crystal & symmetry & functional & result & observed \\
\hline
yttrium monotelluride & P6$_{3}$/mmc & HSE06 & calculated SOC-corrected band gap 0.00 eV & YTe (Fm-3m): band gap = 0 eV (a metal, no gap) \\
Sc-Cr-Ru compound Sc$_{2}$CrRu$_{3}$ & P6$_{3}$/mmc & r²SCAN & ρλ product along the least favorable axis 17.2 ×10⁻¹⁶ Ω m² & - \\